Computed values

r²SCAN with HSE06 band edges gives Zn vacancy in ZnAl2Se4 (I-4) (in the growth that favours it most) a formation energy with Fermi level at valence band top (charge +2) of 1.12 eV, a formation energy with Fermi level at valence band top (charge -1) of 2.51 eV and a formation energy with Fermi level at valence band top (charge -2) of 4.00 eV.
r²SCAN predicts that a neutral O vacancy in CaZn2Si2O7·H2O (Aea2) (site 4a at 0 0 0.27, O-rich) has a formation energy of 3.42 eV.
r²SCAN predicts that the (100) face of Al4SrO7 (C2/c, monoclinic) (a half layer of SrO termination above AlO2) has an empty surface states below conduction bottom of 0.59 eV and a tensile surface stress averaged over directions of -0.5 N/m.
r²SCAN+U predicts that the (001) face of VZrO4 (P2/c, monoclinic) (O termination above O and ZrV, from the bulk band edges) has an electron affinity of 4.94 eV.